Calculated properties

Rh (rhodium metal) [Fm-3m], phosphorus hopping between interstitial positions
functional: PBEsol + harmonic transition-state theory on rescaled r2SCAN geometries and vibrations
remark: not checked against measurements; the small cell strains the saddle, raising its energy; most of the impurity would be trapped at vacancies, so a measured diffusivity would be lower
log₁₀[D(100 °C)/(m² s⁻¹)]: -36.1
log₁₀[D(400 °C)/(m² s⁻¹)]: -22.7
log₁₀[D(800 °C)/(m² s⁻¹)]: -16.5
activation energy for diffusion from the Arrhenius slope at 400 °C: 2.22 eV
log₁₀[D₀/(m² s⁻¹)] at 400 °C: -6.1

TiSi (titanium monosilicide) [Pnma], oxygen hopping between interstitial positions, fastest direction: [010]
functional: PBEsol + harmonic transition-state theory on rescaled r2SCAN geometries and vibrations
remark: not checked against measurements; most of the impurity would be trapped at vacancies, so a measured diffusivity would be lower
log₁₀[D(100 °C)/(m² s⁻¹)]: -17.2
log₁₀[D(400 °C)/(m² s⁻¹)]: -12.5
log₁₀[D(800 °C)/(m² s⁻¹)]: -10.4
activation energy for diffusion from the Arrhenius slope at 400 °C: 0.77 eV
log₁₀[D₀/(m² s⁻¹)] at 400 °C: -6.7

Ru (ruthenium) [P6₃/mmc], carbon hopping between interstitial positions, fastest direction: [001]
functional: PBEsol + harmonic transition-state theory on rescaled r2SCAN geometries and vibrations
remark: the same calculation in r2SCAN missed its lab check on diffusivities
log₁₀[D(100 °C)/(m² s⁻¹)]: -27.8
log₁₀[D(400 °C)/(m² s⁻¹)]: -18.2
log₁₀[D(800 °C)/(m² s⁻¹)]: -13.7
activation energy for diffusion from the Arrhenius slope at 400 °C: 1.61 eV
log₁₀[D₀/(m² s⁻¹)] at 400 °C: -6.1

TiAl₃ (titanium trialuminide) [I4/mmm], nitrogen hopping between interstitial positions, highest-D direction, (001) in-plane
functional: r2SCAN+rVV10 + harmonic transition-state theory on rescaled r2SCAN geometries and vibrations
remark: not checked against measurements
log₁₀[D(100 °C)/(m² s⁻¹)]: -26.2
log₁₀[D(400 °C)/(m² s⁻¹)]: -17.3
log₁₀[D(800 °C)/(m² s⁻¹)]: -13.1
activation energy for diffusion from the Arrhenius slope at 400 °C: 1.48 eV
log₁₀[D₀/(m² s⁻¹)] at 400 °C: -6.2

RhSi [Pnma], O migration by the interstitial mechanism, in the fastest direction, along [010]
functional: r2SCAN+rVV10 + harmonic transition-state theory on rescaled r2SCAN geometries and vibrations
remark: not checked against measurements; rough, as the barrier is comparable to kT
log₁₀[D(100 °C)/(m² s⁻¹)]: -8.1
log₁₀[D(400 °C)/(m² s⁻¹)]: -7.4
log₁₀[D(800 °C)/(m² s⁻¹)]: -7.1
activation energy for diffusion from the Arrhenius slope at 400 °C: 0.12 eV
log₁₀[D₀/(m² s⁻¹)] at 400 °C: -6.5

VSi₂ (vanadium disilicide) [P6₂22], hydrogen hopping between interstitial positions, without tunneling correction, fastest diffusion direction [001]
functional: r2SCAN + harmonic transition-state theory
remark: not checked against measurements
log₁₀[D(100 °C)/(m² s⁻¹)]: -11.9
log₁₀[D(400 °C)/(m² s⁻¹)]: -9.4
log₁₀[D(800 °C)/(m² s⁻¹)]: -8.2
activation energy for diffusion from the Arrhenius slope at 400 °C: 0.42 eV
log₁₀[D₀/(m² s⁻¹)] at 400 °C: -6.2

Al₃Sc (scandium trialuminide) [Pm-3m], fluorine hopping between interstitial positions
functional: RPBE + harmonic transition-state theory on rescaled r2SCAN geometries and vibrations
remark: not checked against measurements
log₁₀[D(100 °C)/(m² s⁻¹)]: -13.2
log₁₀[D(400 °C)/(m² s⁻¹)]: -10.3
log₁₀[D(800 °C)/(m² s⁻¹)]: -8.9
activation energy for diffusion from the Arrhenius slope at 400 °C: 0.48 eV
log₁₀[D₀/(m² s⁻¹)] at 400 °C: -6.6

Pt (platinum) [Fm-3m], chlorine hopping between interstitial positions
functional: r2SCAN+rVV10 + harmonic transition-state theory on rescaled r2SCAN geometries and vibrations
remark: not checked against measurements; run without spin, though r2SCAN would give the crystal moments; the small cell strains the interstitial, raising its energy; the small cell strains the saddle, raising its energy; most of the impurity would be trapped at vacancies, so a measured diffusivity would be lower
log₁₀[D(100 °C)/(m² s⁻¹)]: -19.9
log₁₀[D(400 °C)/(m² s⁻¹)]: -13.9
log₁₀[D(800 °C)/(m² s⁻¹)]: -11.0
activation energy for diffusion from the Arrhenius slope at 400 °C: 1.01 eV
log₁₀[D₀/(m² s⁻¹)] at 400 °C: -6.3

Au (gold) [Fm-3m], oxygen hopping between interstitial positions
functional: r2SCAN + harmonic transition-state theory
remark: this method missed its lab check on diffusivities; most of the impurity would be trapped at vacancies, so a measured diffusivity would be lower
log₁₀[D(100 °C)/(m² s⁻¹)]: -13.6
log₁₀[D(400 °C)/(m² s⁻¹)]: -10.3
log₁₀[D(800 °C)/(m² s⁻¹)]: -8.8
activation energy for diffusion from the Arrhenius slope at 400 °C: 0.54 eV
log₁₀[D₀/(m² s⁻¹)] at 400 °C: -6.3

V₂N (divanadium nitride) [P-31m], hydrogen hopping between interstitial positions, quantum tunneling not included, direction of highest diffusivity, lying in the (001) plane
functional: r2SCAN+rVV10 + harmonic transition-state theory on rescaled r2SCAN geometries and vibrations
remark: not checked against measurements; reaching this path from the most stable site may cost more
log₁₀[D(100 °C)/(m² s⁻¹)]: -16.3
log₁₀[D(400 °C)/(m² s⁻¹)]: -11.8
log₁₀[D(800 °C)/(m² s⁻¹)]: -9.8
activation energy for diffusion from the Arrhenius slope at 400 °C: 0.74 eV
log₁₀[D₀/(m² s⁻¹)] at 400 °C: -6.3

Ni₃Al (trinickel aluminide) [Pm-3m], fluorine hopping between interstitial positions
functional: PBEsol + harmonic transition-state theory on rescaled r2SCAN geometries and vibrations
remark: not checked against measurements; run without spin, though r2SCAN would give the crystal moments; most of the impurity would be trapped at vacancies, so a measured diffusivity would be lower
log₁₀[D(100 °C)/(m² s⁻¹)]: -11.3
log₁₀[D(400 °C)/(m² s⁻¹)]: -9.2
log₁₀[D(800 °C)/(m² s⁻¹)]: -8.3
activation energy for diffusion from the Arrhenius slope at 400 °C: 0.33 eV
log₁₀[D₀/(m² s⁻¹)] at 400 °C: -6.7

TiAl (titanium aluminide) [P4/mmm], oxygen hopping between interstitial positions, direction of lowest diffusivity, approximately isotropic
functional: r2SCAN+rVV10 + harmonic transition-state theory on rescaled r2SCAN geometries and vibrations
remark: not checked against measurements; run without spin, though r2SCAN would give the crystal moments; a lower path may have been missed; reaching this path from the most stable site may cost more
log₁₀[D(100 °C)/(m² s⁻¹)]: -24.3
log₁₀[D(400 °C)/(m² s⁻¹)]: -16.1
log₁₀[D(800 °C)/(m² s⁻¹)]: -12.2
activation energy for diffusion from the Arrhenius slope at 400 °C: 1.37 eV
log₁₀[D₀/(m² s⁻¹)] at 400 °C: -5.8

PtAl₂ (platinum dialuminide) [Fm-3m], fluorine hopping between interstitial positions
functional: RPBE + harmonic transition-state theory on rescaled r2SCAN geometries and vibrations
remark: not checked against measurements; a lower, broken-up form of the interstitial isn't counted; one hop wasn't confirmed by a DFT saddle, so a barrier may be higher; in at least one functional the barrier is too small to resolve
log₁₀[D(100 °C)/(m² s⁻¹)]: -8.9
log₁₀[D(400 °C)/(m² s⁻¹)]: -8.2
log₁₀[D(800 °C)/(m² s⁻¹)]: -7.8
activation energy for diffusion from the Arrhenius slope at 400 °C: 0.11 eV
log₁₀[D₀/(m² s⁻¹)] at 400 °C: -7.3

Ni₂Si (dinickel silicide) [Pnma], oxygen hopping between interstitial positions, fastest direction: [010]
functional: RPBE + harmonic transition-state theory on rescaled r2SCAN geometries and vibrations
remark: not checked against measurements
log₁₀[D(100 °C)/(m² s⁻¹)]: -17.8
log₁₀[D(400 °C)/(m² s⁻¹)]: -12.9
log₁₀[D(800 °C)/(m² s⁻¹)]: -10.7
activation energy for diffusion from the Arrhenius slope at 400 °C: 0.81 eV
log₁₀[D₀/(m² s⁻¹)] at 400 °C: -6.9

TaN (tantalum nitride) [P-6m2], carbon hopping between interstitial positions, direction of highest diffusivity, parallel to the (001) plane, at equilibrium C replaces one N and pushes it off its site
functional: PBEsol + harmonic transition-state theory on rescaled r2SCAN geometries and vibrations
remark: not checked against measurements; a lower path may have been missed; most of the impurity would be trapped at vacancies, so a measured diffusivity would be lower
log₁₀[D(100 °C)/(m² s⁻¹)]: -38.6
log₁₀[D(400 °C)/(m² s⁻¹)]: -24.3
log₁₀[D(800 °C)/(m² s⁻¹)]: -17.7
activation energy for diffusion from the Arrhenius slope at 400 °C: 2.38 eV
log₁₀[D₀/(m² s⁻¹)] at 400 °C: -6.5

Ru2Al3 [I4/mmm], N migration by the interstitial mechanism, in the slowest direction, along [001]
functional: PBEsol + harmonic transition-state theory on rescaled r2SCAN geometries and vibrations
remark: not checked against measurements; reaching this path from the most stable site may cost more
log₁₀[D(100 °C)/(m² s⁻¹)]: -35.5
log₁₀[D(400 °C)/(m² s⁻¹)]: -22.1
log₁₀[D(800 °C)/(m² s⁻¹)]: -15.9
activation energy for diffusion from the Arrhenius slope at 400 °C: 2.22 eV
log₁₀[D₀/(m² s⁻¹)] at 400 °C: -5.5